DFT results

Formula & System & Method & Remark & Piezoelectric strain coefficient d33,f of a clamped thin film, normal to the film plane [pm/V] \\
\hline
Sn-substituted Pca2₁ ZrO2, 6.25% of cation sites & (001) film at 0% biaxial strain, one quasi-random Zr30Sn2O64 cell, single domain, axis 1 the long one and 3 along the polarization as counted from fluorite & DFT (LDA) & not checked against measurements & -5.40 \\
wurtzite GaN with Ca on 8.33% of the cation sites and Ti on 8.33% of the cation sites & (0001) film at 0% biaxial strain, one quasi-random Ga40Ca4Ti4N48 cell, single domain & DFT (LDA) & the same calculation in r2SCAN+rVV10 missed its lab check & 3.87 \\